Calculated properties

β-phase Si₃N₄ (0001) surface functionalized with NH₂ at 6.0 groups/nm² and NH at 6.0 groups/nm², etch step (*N)2(*NH)TiF + HF(g) + H2O(g) → (*N)2TiF2···*NH2 + H2O(g) (HF adding across the Ti-N back bond (to *NH), with H2O as the proton's relay; Ti in place of the reacting Si atom), 1.50 nm² cell | r²SCAN+rVV10 (remark: not checked against measurements) | co-adsorption energy of both molecules before reaction (negative if bound): -1.53 eV
a-SiO₂ (1.4 free OH nm⁻²), etch step (*O)Si(OH)3 + H2O(g) + H2O(g) → *OH + H2O(g) + Si(OH)4(g) (H2O breaking the last Si-O back bond, with a second H2O as the proton's relay; once the site has reacted with 2 H2O), at the Si that starts bonded to O at 1.62, O at 1.63, O at 1.63 and O at 1.64 Å, whose 1.64 Å bond breaks, 1.45 nm² cell | HSE06-D3(BJ)//r²SCAN+rVV10 with a ωB97M-V cluster correction (remark: not checked against measurements; one patch of a glass that a learned potential made; one site of one small amorphous model; the surface is metastable, as it has a lower form) | co-adsorption energy of both molecules before reaction (negative if bound): -2.23 eV | reaction energy (from the separated reactants to the separated products): 0.92 eV | reaction energy (from the separated reactants to the adsorbed products, before desorption): -0.70 eV | desorption energy of both gaseous products: 1.63 eV